Simulation summary

r²SCAN gives a (10-12)-oriented MnCa₆N₅ surface (P6₃/mcm) a surface energy σ of 0.87 J m⁻². r²SCAN predicts that a (331)-oriented half-Heusler PdMnTe surface has a surface energy σ of 0.75 J m⁻². r²SCAN gives a (221)-oriented Zn₃Zr surface (Pm-3m) a surface energy σ of 1.56 J m⁻². r²SCAN+D4 gives a (11-2)-oriented Bi₂Au₅Sb₄ surface (C2/c) a surface energy σ of 0.60 J m⁻². r²SCAN predicts that the (107) surface of Sc5Zr2Ta3Os10 (I4/mmm) has a surface energy σ of 3.04 J m⁻². r²SCAN gives the (010) surface of Ag8Ru8O27 (P1) a surface energy σ of 0.69 J m⁻². r²SCAN gives a (110)-oriented InAu₃CuPd₅ surface (C2/m) a surface energy σ of 1.29 J m⁻². r²SCAN gives the (11-2) surface of Ga2SeS (C2/c) (remark: perhaps lowered by a distortion) a surface energy σ of 0.10 J m⁻².